Calculated properties

We ran AM05 on rhombohedral Ta-V-Cr-Ga compound Ta$_3$V$_3$CrGa [R3] and found that its density of states N(E) averaged over approximately E$_F$ ± 0.4 eV is 1.032 states/eV per atom. When a neutral Cu-on-Pd antisite in PdCuGaO4 [Imma] (28-atom cell) is calculated with DFT-LDA (remark: doubtful), the net spin magnetisation per cell is 0.471 μB and the largest local spin magnetic moment μ$_{spin}$ is 0.161 μB.